Calculated properties

We ran r²SCAN on the ZnGa(061) surface (space group No. 63) and found that its workfunction is 4.33 eV.
When the Y2GeS(10-17) surface (space group No. 166) is calculated with r²SCAN, the workfunction is 3.82 eV.
When the Y5Ge3(0001) surface (space group No. 193) is calculated with r²SCAN, the workfunction is 2.34 eV.
We ran r²SCAN on the Ti2V3C4(101) surface (space group No. 12) and found that its workfunction is 4.07 eV.
When the Pr3Cu4Si4(114) surface (space group No. 71) is calculated with r²SCAN, the workfunction is 3.63 eV.
We ran r²SCAN+rVV10 on the (10-10) surface of nickeline (nickel monoarsenide) (without spin polarization) and found that its workfunction is 4.98 eV.
When the Ti2Ta3Mo4(101) surface (space group No. 139) is calculated with r²SCAN, the workfunction is 3.78 eV.
We ran r²SCAN on the Sr3Bi2O(110) surface (space group No. 63) and found that its workfunction is 3.63 eV.
When the TaPt3(201) surface (space group No. 11) is calculated with r²SCAN, the workfunction is 5.08 eV.
When the (11-20) surface of La3IrCd3 (space group R-3) is calculated with r²SCAN, the workfunction is 3.27 eV.
We ran r²SCAN on the Pr4Sb3Se(121) surface (space group No. 13) and found that its workfunction is 3.43 eV.
We ran r²SCAN on the Sc6Pt5Ag(015) surface (space group No. 71) and found that its workfunction is 3.34 eV.